Simulation summary

At the PBEsol level, hexagonal ordered Hf₀.₂₅Zr₀.₇₅ (P6₃/mmc, no. 194) ((0001) plane strained biaxially by +1.6%, remaining dimensions unchanged) (remark: doubtful) shows an E(ε) − E(0) of 7.976 meV/atom.
At the PBEsol level, tetragonal IrAl₂ (P4/mmm, no. 123) (under uniaxial strain of +1% in the [110] direction) shows a DOS near E_F (about ±0.2 eV) of 0.327 states/eV per atom, a mean Fermi speed of 8.355 10⁵ m/s, an E(ε) − E(0) of 0.545 meV/atom and an axial stress under uniaxial loading (tensile positive) of 1.073 GPa.
According to PBE, tetragonal K₂ZrWO₆ (P4/mmm, no. 123) (under 12 GPa) has an atomic volume of 12.7 Å^3/atom.
According to r2SCAN, hexagonal La₂O₃ (P6/mmm, no. 191) ((0001)-plane biaxial strain: +1%) has a calculated minimum direct band gap of 2.433 eV. In the lab, La2O3 (C-form, Ia-3) shows an optical gap of 5.6 eV (film, onset of strong absorption, UV absorption edge).